Computed values

HSE06 predicts that K6ZnSe4 (space group P63mc) has a computed bandgap of 2.6 eV. HSE06 gives Ca3Nb4O12F2 (space group R-3m) a computed bandgap of 4.3 eV. HSE06 gives Ba3Ti3O6(BO3)2 (space group P-62m) a computed bandgap of 3.7 eV. r2SCAN+rVV10 gives Ba12Ga3O4 (space group Im-3) a computed bandgap of 0.0 eV. DD-r2SCANH with spin-orbit coupling predicts that CaNbO4 (space group P-1) has a computed bandgap of 6.0 eV. HSE06 gives CaSi7N10 (space group Pc) a computed bandgap of 5.1 eV. r²SCAN gives MgZnSiTe4 (space group I-4) a computed bandgap of 1.7 eV. DD-RSH-CAM with spin-orbit coupling predicts that HgCd3Te4 (space group P-43m) has a computed bandgap of 1.1 eV. As measured, Cd0.75Hg0.25Te (alloy, F-43m) has an optical gap of 1.03 eV (film, electrodeposited, annealed at 300 C, optical absorption). HSE06 predicts that Mg2Ge2As3P (space group C2) has a computed bandgap of 1.8 eV. HSE06 gives TaVO4 (space group I41md) a computed bandgap of 2.8 eV. G0W0 with spin-orbit coupling gives Mg2GeO4 (space group Fd-3m) a computed bandgap of 6.5 eV. In experiments on Mg2GeO4 (spinel, Fd-3m), the optical gap is 5.1 eV (film, spectroscopic ellipsometry). DD-RSH-CAM with spin-orbit coupling predicts that CaGeO3 wollastonite (space group P-1) has a computed bandgap of 7.7 eV. HSEsol gives CuPt-type InGaAs2 a computed bandgap of 0.5 eV. Experimentally, Ga0.5In0.5As (alloy, F-43m) has a band gap of 0.81 eV. HSE06 gives ZnO (space group F-43m) a computed bandgap of 2.4 eV. When ZnO (F-43m) is measured, the band gap is 3.27 eV (zinc blende). HSE06 predicts that malayaite (CaSnSiO5) has a computed bandgap of 5.3 eV. DD-RSH-CAM with spin-orbit coupling gives hexagonal YGaO3 (space group P63cm) a computed bandgap of 6.1 eV. DD-r2SCANH with spin-orbit coupling predicts that pyrite-type GeN2 (space group Pa-3) has a computed bandgap of 4.2 eV. HSE06 gives Hg2ZnS3 (space group Cc) a computed bandgap of 1.2 eV. r²SCAN gives Sc3Ni2Zn9 (space group Immm) a computed bandgap of 0.0 eV. DD-r2SCANH with spin-orbit coupling gives SrUO2(SeO3)2 (space group P-1) a computed bandgap of 5.2 eV. an optimally tuned hybrid gives Tb2Te3 (space group Fddd) (remark: 4f levels left out) a computed bandgap of 1.6 eV. HSE06 predicts that BaSb2O6 (space group P-31m) has a computed bandgap of 4.9 eV. HSE06+D3 predicts that AgCuZnSiTe4 (space group I-4) has a computed bandgap of 1.1 eV. HSE06 gives SrSi4O9 (space group P321) a computed bandgap of 6.6 eV.